Computed values

[r2SCAN with the coupling to phonons] DyPt₂Be₃ (P6/mmm, no. 191): r2SCAN Sommerfeld coefficient = 6.95 mJ/(mol K²)
[r2SCAN+rVV10] NaZnScSe₃ (Pnma, no. 62) (remark: without LO-TO splitting): highest optical phonon frequency at Γ = 298 cm⁻¹
[a calculation of effective masses (r2SCAN on HSE06's structure, without spin-orbit coupling)] Ba₃Sc₂WO₉ (P3̄m1, no. 164): minimum eigenvalue of the hole effective-mass tensor = 1.82 m₀, maximum eigenvalue of the hole effective-mass tensor = 4.73 m₀, energy separation between the highest and second-highest valence bands at the VBM k-point = 0.06 eV, minimum interband spacing to the next-higher band over near-edge electron states = 0.07 eV, minimum splitting between the top two valence bands near the VBM = 0.01 eV
[r2SCAN with spin-orbit coupling] Bi2Sb2Te2S (R-3m): E_inv (r2SCAN, negative for inverted bands) = -1.20 eV
[DFT-r2SCAN] TlHClF (Ima2, no. 46): magnetic moment per atom = 0.00 μ_B/atom
[DFT-HSE06] ReTeS (F-43m): calculated E_g^dir = 1.15 eV
[r2SCAN+rVV10] Ti₂WS₈ (P2₁/m, no. 11): formation energy from the elements = -1.07 eV per atom
[DFT-r2SCAN] BaAgO2 (Ama2): ρ_calc = 6.58 g cm⁻³, atomization energy per atom = 4.22 eV per atom, D(E_F) = 0.099 per eV per atom
[DFT-HSE06] barberiite (NH₄BF₄): calculated E_g^dir = 10.15 eV
[DFT-r2SCAN] La4PdTl12 (P4/mmm): average volume per atom = 27.9 Å^3/atom
[PBEsol with the coupling to phonons] Y₄GaGe₃ (Pmm2, no. 25): Sommerfeld coefficient = 13.61 mJ/(mol K²)
[at 0 K, the Pockels tensor] CsHIF7 (P-1): maximum clamped Pockels coefficient r^S = 0.00 pm/V, clamped n³r/ε in the optimal direction (ε parallel to the applied field) = 0.00 pm/V, largest product of refractive index cubed and clamped Pockels coefficient = 0.00 pm/V